CoAu6 [R-3m] by r2SCAN-L -> net magnetic moment 0.27 μB per atom
ScPt6Ag [P4/mmm] by HSE (remark: without LO-TO splitting) -> highest zone-center phonon frequency 248 cm⁻¹
Rb2InAuH6 [I4/mmm] by GGA-PBEsol -> formation energy -0.08 eV per atom
SrNb2S6 [P-31m] by GGA-PBEsol -> lowest optical phonon at the zone centre (negative if imaginary) -107.6 cm⁻¹, onset of strong absorption (10 per μm) 1.124 eV, reflectance at 589 nm 38.28 %, refractive index at 589 nm 3.417, extinction coefficient at 589 nm 1.624, refractive index at 193 nm 1.536
NiC2N2SeS [Cm], spins parallel by r2SCAN+rVV10 -> largest spin moment on one atom 1.436 μB
Ru3PtNiAl5 [P4mm] by GGA-PBEsol -> volume 13.1 Å³ per atom
Ga2B5As2Sb5 [R3m] by r²SCAN -> volume 19.6 Å³ per atom
double perovskite Ba2YSbO6 by HSE -> volume 14.9 Å³ per atom
Ag2Cu7 [P-31m] by SevenNet-l3i5 (machine-learned potential) -> formation energy 0.08 eV per atom
VMoSe3Te [Cm] by SevenNet-l3i5 (machine-learned potential) (remark: doubtful: it includes the strain energy of another functional's geometry) -> formation energy -0.54 eV per atom
Cd2ZnTe3 [P3m1] by Stillinger-Weber (force field) -> shear modulus (Hill average) 20.20 GPa, Young's modulus (Hill average) 52.97 GPa, elastic constant C11 79.93 GPa, elastic constant C12 34.48 GPa, elastic constant C13 29.58 GPa, elastic constant C33 73.90 GPa
SrCd6Zn4 [P-6m2] by r²SCAN -> bulk modulus 58 GPa